First-principles data

With HSE06, we obtain for Ag3AuCd2O8 (P-1) (-2.4% biaxial strain in the (010) plane) a calculated smallest direct gap of 2.092 eV.
With r2SCAN, we obtain for CuAgCdSiSe2Te2 (C2, monoclinic) an energy of formation of -0.32 eV per atom.
Calculations on ZrPtS4 (P2/m, monoclinic) (+0.5% uniaxial strain along [001]) with r2SCAN+D3(BJ) (remark: doubtful) yield a hole mass (harmonic mean over directions) of 0.657 m_e.
With HSE06, we obtain for Sc3TiSn2N2 (P3m1) a bulk modulus of 129 GPa.